Q: What does r²SCAN give for TiNbB3 [Cmcm]?
A: The shear modulus μ is 235 GPa and the Young modulus is 546 GPa.

Q: What does r2SCAN+rVV10 give for the (10-12) facet of thulium silver telluride TmAgTe2 [P-3m1]?
A: The surface energy is 0.55 J m-2.

Task: estimate the r²SCAN result for Pr2GeAs [Cmcm].
Answer: compression modulus 71 GPa

Task: estimate the r2SCAN, against HSE06's band edges result for Ge on P's site in Cd2SnSiP4 [I-4].
Answer: donor CTL below the CB minimum 1.74 eV, deepest defect level measured from the nearest band edge 0.81 eV and germanium acceptor ionization energy 0.81 eV

Q: What does r2SCAN+U give for the sodium bismuth iron oxide NaBi2FeO6 [R3]?
A: The net magnetic moment μ is 0.00 μB/atom.

Task: estimate the r²SCAN result for the (111) surface of Co7Ir3 [Amm2].
Answer: surface energy 2.52 J m-2

Task: estimate the r2SCAN+rVV10 result for the (0001) surface of Pb2Sn2P3 [R-3m].
Answer: E_vac − E_F 3.87 eV

Task: estimate the r²SCAN result for K24Ag7RhF48 [P-1].
Answer: mass density 3.42 g/cm³, decomposition energy (negative if stable) -2 meV atom⁻¹ and atomization energy per atom 3.49 eV/atom